DFT results

1. (010) orthorhombic Mn2Fe3Al3 surface in Immm, #71, film thickness 5.9 Å: PBEsol+DMFT theoretical Eg 0.00 eV
2. (10-10) rhombohedral Ti2Pt3Cu3 surface in R32, #155, film thickness 10.1 Å: HSE12s theoretical Eg 0.00 eV
3. Cs2U2O6BrCl in Pm: HISS theoretical Eg 4.57 eV
4. monoclinic AlGaSe3 in Cc, #9: HSE06 theoretical Eg 2.94 eV
5. (101) tetragonal ZrPd5Zn4 surface in P4/mmm, #123, film thickness 11.8 Å: HSEsol theoretical Eg 0.00 eV
6. tetragonal ZrTiNi2Ge2 in P-4m2, #115: PBEsol theoretical Eg 0.67 eV
7. PdNi2P, (010) surface slab, ~8 Å thick, indexed on the ordered crystal's axes, outermost Pd replaced by Li: OFR2 theoretical Eg 0.00 eV
8. MnGaB in Cmmm, (100) surface, 8.4 Å film: r²SCAN theoretical Eg 0.00 eV
9. orthorhombic SnGe3Te4 in Cmc2_1, #36: HSE06 theoretical Eg 0.37 eV
10. monoclinic La3AuO6 in P2/m, #10: HSE12 theoretical Eg 3.80 eV
11. (010) monoclinic Ca3Ni2Ga4 surface in C2/m, #12, film thickness 8.6 Å: HSE06 theoretical Eg 0.00 eV
12. monoclinic Tl2HfCl4IBr in Cm, #8: HSE06 theoretical Eg 3.85 eV